Simulation summary

| Compound | Symmetry | Case | Method | Result |
|---|---|---|---|---|
| Ti4Ta5C8Cl2 | P3m1, #156 | - | r2SCAN+rVV10 | density 9.12 g/cm³; energy above competing phases 20 meV/atom; cohesive energy 7.66 eV/atom; states at Fermi level 0.32 per eV per atom |
| BiTeCl | P3m1 | gap: HSE06, wavelength: 589, thickness: 500 | r2SCAN+D4 with independent particles and HSE06's gap | electronic permittivity by independent particles 8.81 |
| InAlSiSe4 | I-4, #82 | - | hybrid DFT (HSE06) | computed least direct gap 2.47 eV |
| Cs2P4O11 | C2, #5 | - | DFT (r2SCAN) | volume 19.0 Å³ per atom |